{"formula": "CaCdPH", "sg": "P63mc", "xc": "PBEsol+D3(BJ)-ATM", "min. optical phonon freq. at Γ (imag. as negative) [cm^-1]": 72.78, "one-third of the trace of the high-frequency dielectric tensor": 8.925, "static refractive index n(0) averaged over directions": 2.987}